B2GP-PLYP-D3(BJ)//ωB97X-D3(BJ) predicts that the NiCl⁺ + OH⁻ channel in the electron-impact ion-pair dissociation of gas-phase NiCl(OH) (remark: not checked against measurements) has a 0 K thermochemical threshold energy of 11.20 eV. ωB97M-V//ωB97X-D3(BJ) predicts that the gas-phase dissociative electron attachment e⁻ + tBuI → CH3CICH3⁻ + CH3 (parent molecule: tert-butyl iodide) (remark: not checked against measurements) has a 0 K thermochemical threshold energy of 2.84 eV. PBE0-D3(BJ)//ωB97X-D3(BJ) predicts that the gas-phase dissociative electron attachment e⁻ + Ru(EtCp)Et(CO) → Ru(EtCp)(CO)⁻ + C2H5 (remark: not checked against measurements) has a 0 K thermochemical threshold energy of 1.73 eV. r2SCAN-D4//ωB97X-D3(BJ) gives the gas-phase dissociative ionization e⁻ + TiCp(NH2) → TiCp + NH2⁺ + 2 e⁻ (remark: not checked against measurements; a ground state's spin is unsure) a 0 K thermochemical threshold energy of 15.25 eV. ωB97M-V//ωB97X-D3(BJ) gives the electron-attachment-induced cleavage of vapor-phase RhBr₂ into neutral RhBr and the atomic bromine anion (remark: not checked against measurements) a 0 K thermochemical threshold energy of -0.85 eV. PBE0-D3(BJ)//ωB97X-D3(BJ) gives the gas-phase dissociative ionization e⁻ + ReI4 → ReI3⁺ + I + 2 e⁻ (remark: not checked against measurements) a 0 K thermochemical threshold energy of 9.84 eV. PBE0-D3(BJ)//ωB97X-D3(BJ) gives the gas-phase ion-pair formation e⁻ + EtSH → CH3CH2S⁺ (rearranged) + H⁻ + e⁻ (parent molecule: ethanethiol) (remark: not checked against measurements) a 0 K thermochemical threshold energy of 10.18 eV. B2GP-PLYP-D3(BJ)//ωB97X-D3(BJ) predicts that the gas-phase DEA reaction B(O)H + e⁻ → BO⁻ + H (remark: not checked against measurements) has a 0 K thermochemical threshold energy of 2.27 eV. r2SCAN-D4//ωB97X-D3(BJ) gives electron ionization of gaseous Rh(SiH₃)(CO) with neutral loss of Rh(SiH₃) to leave CO⁺ and 2 free electrons (remark: not checked against measurements) a 0 K thermochemical threshold energy of 16.36 eV. PBE0-D3(BJ)//ωB97X-D3(BJ) gives the gas-phase dissociative ionization e⁻ + SiBr(NMe2)2 → Si(NMe2)2 + Br⁺ + 2 e⁻ (remark: not checked against measurements) a 0 K thermochemical threshold energy of 14.16 eV. PBE0-D3(BJ)//ωB97X-D3(BJ) predicts that the gas-phase ion-pair formation e⁻ + InMe2(NHtBu) → InMe(NHtBu)⁺ + CH3⁻ + e⁻ (remark: not checked against measurements) has a 0 K thermochemical threshold energy of 8.52 eV. B2GP-PLYP-D3(BJ)//ωB97X-D3(BJ) predicts that the gas-phase dissociative ionization e⁻ + IrHF → IrH + F⁺ + 2 e⁻ (remark: not checked against measurements; a ground state's spin is unsure) has a 0 K thermochemical threshold energy of 21.23 eV.